Computed values

[DFT-LDA] SnPbO3 in Amm2: longest distance from O to its first shell of neighbours = 2.082 Å
[DFT (PBEsol)] BiFeO8Ta2 in Cm, uniaxially strained by -1% along [010]: longest distance from O to its first shell of neighbours = 2.446 Å, mean transverse strain = 0.290 %